DFT results

Rb₂WCl₆ (Fm-3m), at the lattice parameters of Cs₂WCl₆ by GGA-PBE -> N(E) within ~0.2 eV of E_F 1.450 states/eV per atom, Voigt–Reuss–Hill shear modulus 3.16 GPa, VRH Young's modulus 7.94 GPa, elastic stiffness constant C11 9.26 GPa, elastic stiffness constant C12 3.48 GPa, elastic stiffness constant C44 3.36 GPa
GaSc₅N₆ (P-6m2), uniaxially strained by +3% along [0001] by HSE06 hybrid DFT -> calculated minimum direct energy gap 2.286 eV